A (11-20)-oriented surface of YCuAl in P-62m was studied in r2SCAN meta-GGA, where its surface energy equals 1.5 J/m².
Al5C3N(0001) deposited on cubic C(111) was studied in r2SCAN+rVV10 with HSE06 band edges, where its valence offset (film less substrate) equals -0.473 eV and its conduction offset (film less substrate) equals -3.48 eV.
rhombohedral Ga2O3(0001) covered by Ag(111) was studied in r2SCAN+rVV10, where its shortest distance across equals 2.59 Å and its interface dipole equals -0.544 eV.
Within r2SCAN with HSE06 band edges, the ScAs/AlGaSb2(001) metal-semiconductor junction (remark: this method failed a lab check: a barrier's change between two contacts on one III–V crystal; this method failed a lab check: a barrier's change between two nitrides or other such compounds on Si or Ge) is found to have an electron barrier of 0.293 eV and a hole barrier of 0.555 eV.